Calculated properties

- cubic RhSi(111) contact to rhombohedral MoS₂(0001): r2SCAN+rVV10 with HSE06 band edges (remark: this method failed a lab check: a barrier's change between two metals on one substrate) n-type Schottky barrier height 0.601 eV, p-type Schottky barrier height 0.810 eV
- In/ZnSe(110): r2SCAN with HSE06 band edges (remark: this method failed a lab check: a barrier's change between two contacts on one III–V crystal; this method failed a lab check: a barrier's change between two nitrides or other such compounds on Si or Ge) n-type Schottky barrier height 0.421 eV, p-type Schottky barrier height 1.87 eV [lab value: In on ZnSe: Schottky barrier for electrons 0.91 eV (300 K, n-type)]
- hexagonal NdGa₂(0001) contact to hexagonal CdSe(0001)B, lattice match 3: r2SCAN+rVV10 with HSE06 band edges (remark: this method failed a lab check: a barrier's change between two metals on one substrate; 4f levels left out) n-type Schottky barrier height 0.0884 eV, p-type Schottky barrier height 1.37 eV
- TaSi₂/InAs(001): r2SCAN with HSE06 band edges (remark: this method failed a lab check: a barrier's change between two contacts on one III–V crystal; this method failed a lab check: a barrier's change between two nitrides or other such compounds on Si or Ge) n-type Schottky barrier height -0.408 eV, p-type Schottky barrier height 0.657 eV
- cubic LaPd₃(110) contact to sillenite Bi₁₂SiO₂₀(110): r2SCAN+rVV10 with HSE06 band edges (remark: this method failed a lab check: a barrier's change between two metals on one substrate) n-type Schottky barrier height 0.938 eV, p-type Schottky barrier height 2.43 eV
- HfSi/InGaAs₂(110): r2SCAN with HSE06 band edges (remark: this method failed a lab check: a barrier's change between two contacts on one III–V crystal; this method failed a lab check: a barrier's change between two nitrides or other such compounds on Si or Ge) n-type Schottky barrier height -0.170 eV, p-type Schottky barrier height 0.689 eV
- hexagonal NbAu₂(112̄0) contact to cubic MgS(100): r2SCAN+rVV10 with HSE06 band edges (remark: this method failed a lab check: a barrier's change between two metals on one substrate) n-type Schottky barrier height 1.15 eV, p-type Schottky barrier height 2.69 eV
- bcc Nb(100) contact to orthorhombic Sr₃GeO(010): r2SCAN+rVV10 with HSE06 band edges (remark: this method failed a lab check: a barrier's change between two metals on one substrate) n-type Schottky barrier height 0.638 eV, p-type Schottky barrier height 0.0192 eV
- ZrC(100)/1L PtSe₂ contact: r2SCAN+rVV10 with HSE06 band edges (remark: this method failed a lab check: a barrier's change between two contacts, against spectra) n-type Schottky barrier height 0.439 eV, p-type Schottky barrier height 1.30 eV
- CaGe₂/Ge(111): r2SCAN with HSE06 band edges n-type Schottky barrier height 0.183 eV, p-type Schottky barrier height 0.469 eV
- Fm-3m Al(111) on Pbam Ca2SnO4(010): r2SCAN+rVV10 with HSE06 band edges (remark: this method failed a lab check: a barrier's change between two metals on one substrate) n-type Schottky barrier height 1.25 eV, p-type Schottky barrier height 3.23 eV
- β-Ta₂N(0001) contact to zinc-blende AlSb(111)B: r2SCAN+rVV10 with HSE06 band edges (remark: this method failed a lab check: a barrier's change between two metals on one substrate) n-type Schottky barrier height 1.24 eV, p-type Schottky barrier height 0.313 eV
- Ru(0001)–ZrSiO₄(101) (zircon type) interface: r2SCAN+rVV10 with HSE06 band edges n-type Schottky barrier height 2.97 eV
- Re(0001) on LiYF4(112) (scheelite structure): r2SCAN+rVV10 with HSE06 band edges n-type Schottky barrier height 4.09 eV
- orthorhombic NiGe(001) contact to wurtzite-derived Zn₂PN₃(100): r2SCAN+rVV10 with HSE06 band edges (remark: this method failed a lab check: a barrier's change between two metals on one substrate) n-type Schottky barrier height 2.15 eV, p-type Schottky barrier height 2.06 eV
- Zn/Ge(111): r2SCAN with HSE06 band edges n-type Schottky barrier height 0.683 eV, p-type Schottky barrier height -0.0307 eV
- HfGe/Ge(001): r2SCAN with HSE06 band edges n-type Schottky barrier height 0.322 eV, p-type Schottky barrier height 0.330 eV
- orthorhombic Nb₃B₄(001) contact to cubic K₂PdCl₆(110): r2SCAN+rVV10 with HSE06 band edges (remark: this method failed a lab check: a barrier's change between two metals on one substrate) n-type Schottky barrier height 0.197 eV, p-type Schottky barrier height 1.94 eV
- hexagonal SrAg₅(101̄0) contact to tetragonal AlInP₂(001) [zincblende (100)], lattice match 2: r2SCAN+rVV10 with HSE06 band edges (remark: this method failed a lab check: a barrier's change between two metals on one substrate) n-type Schottky barrier height 1.29 eV, p-type Schottky barrier height 0.896 eV
- Ir(111) on Ti-ended CaTiO3(010) (orthorhombic perovskite structure): r2SCAN+rVV10 with HSE06 band edges n-type Schottky barrier height 0.911 eV
- hexagonal NiAs(101̄0) contact to rhombohedral InF₃(0001): r2SCAN+rVV10 with HSE06 band edges (remark: this method failed a lab check: a barrier's change between two metals on one substrate) n-type Schottky barrier height 1.59 eV, p-type Schottky barrier height 4.85 eV
- Al(110)/1L MoSSe (Se side down) contact: r2SCAN+rVV10 with HSE06 band edges (remark: this method failed a lab check: a barrier's change between two contacts, against spectra) n-type Schottky barrier height 0.562 eV, p-type Schottky barrier height 1.39 eV
- Cu(111)–Sr-ended SrHfO₃(101) (orthorhombic perovskite type) interface: r2SCAN+rVV10 with HSE06 band edges n-type Schottky barrier height 2.52 eV
- hexagonal Mg(0001) contact to rhombohedral Ca₂PI(0001): r2SCAN+rVV10 with HSE06 band edges (remark: this method failed a lab check: a barrier's change between two metals on one substrate) n-type Schottky barrier height 0.409 eV, p-type Schottky barrier height 1.92 eV
- P-3m1 Ta2C(0001) on Fm-3m KF(100): r2SCAN+rVV10 with HSE06 band edges (remark: this method failed a lab check: a barrier's change between two metals on one substrate) n-type Schottky barrier height 1.26 eV, p-type Schottky barrier height 7.14 eV
- Bi(0001)–HfO₂(101) (tetragonal zirconia structure) interface: r2SCAN+rVV10 with HSE06 band edges n-type Schottky barrier height 2.34 eV
- tetragonal MoSi₂(101) contact to cubic Bi₄Si₃O₁₂(110), lattice match 2: r2SCAN+rVV10 with HSE06 band edges (remark: this method failed a lab check: a barrier's change between two metals on one substrate) n-type Schottky barrier height 2.01 eV, p-type Schottky barrier height 2.82 eV
- Fm-3m ScSb(100) on P63/mmc LaSeF(10-10): r2SCAN+rVV10 with HSE06 band edges (remark: this method failed a lab check: a barrier's change between two metals on one substrate) n-type Schottky barrier height 0.806 eV, p-type Schottky barrier height 1.64 eV
- orthorhombic ScGe₂(010) contact to orthorhombic InPO₄(011): r2SCAN+rVV10 with HSE06 band edges (remark: this method failed a lab check: a barrier's change between two metals on one substrate) n-type Schottky barrier height 1.05 eV, p-type Schottky barrier height 3.48 eV
- hexagonal WC(112̄0) contact to cubic GaN(110), lattice match 2: r2SCAN+rVV10 with HSE06 band edges (remark: this method failed a lab check: a barrier's change between two metals on one substrate) n-type Schottky barrier height 0.861 eV, p-type Schottky barrier height 2.14 eV
- WC-type ZrTe(101̄1) contact to monoclinic Zn₂V₂O₇(110): r2SCAN+rVV10 with HSE06 band edges (remark: this method failed a lab check: a barrier's change between two metals on one substrate) n-type Schottky barrier height 0.323 eV, p-type Schottky barrier height 3.13 eV
- orthorhombic CaTi₂O₄(001) contact to rock-salt MgO(100): r2SCAN+rVV10 with HSE06 band edges (remark: this method failed a lab check: a barrier's change between two metals on one substrate) n-type Schottky barrier height 2.24 eV, p-type Schottky barrier height 4.46 eV